DFT results

With r2SCAN ΔSCF on r2SCAN+rVV10 geometries, we obtain for a surface Y atom (bonded to 5 O, and to O of the adsorbate; 1.0 Å below the adsorbate-free surface's top heavy atom; one of 3 alike) beside reacted HCOOH (split into CHO2 (on Y) and H (on O)) on (111)-oriented bixbyite Y$_2$O$_3$ with a bare surface (at a coverage of 0.52/nm²) (remark: its lab check passed, but had no case like this; other products may be lower; less sure for a transition metal in a compound) a core-level Y 3d5/2 binding-energy shift (relative to the substrate's own line) of 0.31 eV, an initial-state part of the Y 3d5/2 shift (relative to the substrate's own line) of 0.20 eV and a final-state (screening) part of the Y 3d5/2 shift (relative to the substrate's own line) of 0.11 eV.